## silicon, N(i)-Sn(Si), charge state +1, Cs symmetry
RPBE at r2SCAN's lattice results
remark: the structure may be metastable in r2SCAN
mean distance from N to 3 Si neighbours (for the defect's N, 64-site cell, one k-point): 1.749 Å